DFT results

Formula & Space group & System & Method & Remark & Formation energy [eV] \\
\hline
tetragonal MgAc$_2$O$_4$ & I4/mmm, tetragonal & neutral missing O atom (next to 2 Mg), 35-atom supercell, referenced to the pure elements & MS2 & doubtful: it includes the strain energy of another functional's geometry & 6.29 \\